{"formula": "Y₃Mg₄Pt₄", "sg": "#71", "xc": "r²SCAN", "computed band-gap energy (incl. SOC) [eV]": 0.00}
{"formula": "Zr₂AuZn", "sg": "#38", "xc": "r²SCAN", "computed band-gap energy (incl. SOC) [eV]": 0.00}
{"formula": "Hf₂ZrPd₄P₄", "sg": "#6", "xc": "HSE", "computed band-gap energy (incl. SOC) [eV]": 0.00}
{"formula": "Sc₂NiSn₂", "sg": "#12", "xc": "r²SCAN", "computed band-gap energy (incl. SOC) [eV]": 0.00}
{"formula": "Pd₄AuSe", "sg": "#15", "xc": "r²SCAN", "computed band-gap energy (incl. SOC) [eV]": 0.00}
{"formula": "Hf₄NiPd", "sg": "#124", "xc": "r²SCAN", "computed band-gap energy (incl. SOC) [eV]": 0.00}
{"formula": "Ti₆WGa₅", "sg": "#12", "xc": "r²SCAN", "computed band-gap energy (incl. SOC) [eV]": 0.00}
{"formula": "Co2AsTe2", "sg": "P63/mmc", "xc": "r2SCAN+rVV10", "computed band-gap energy (incl. SOC) [eV]": 0.00}
{"formula": "Sn₅As₄Se", "sg": "#12", "xc": "r²SCAN", "computed band-gap energy (incl. SOC) [eV]": 0.00}
{"formula": "Ta₂Cr₄Al₃C₃", "sg": "#15", "xc": "r²SCAN", "computed band-gap energy (incl. SOC) [eV]": 0.00}
{"formula": "TaRh₈", "sg": "#139", "xc": "r²SCAN", "computed band-gap energy (incl. SOC) [eV]": 0.00}
{"formula": "Au₃InSb", "sg": "#63", "xc": "r²SCAN", "computed band-gap energy (incl. SOC) [eV]": 0.00}
{"formula": "Ba₂InTeS₅", "sg": "#36", "xc": "HSE", "computed band-gap energy (incl. SOC) [eV]": 0.00}
{"formula": "corundum-type Tl₂O₃", "xc": "HSE", "computed band-gap energy (incl. SOC) [eV]": 0.00, "experiment": "Tl2O3 (avicennite, Ia-3): band gap 1.6 eV"}
{"formula": "LaPd₅Sb", "sg": "#148", "xc": "HSE", "computed band-gap energy (incl. SOC) [eV]": 0.00}
{"formula": "Y₈GaTe₄S₃", "sg": "#166", "xc": "r2SCAN+rVV10", "computed band-gap energy (incl. SOC) [eV]": 0.00}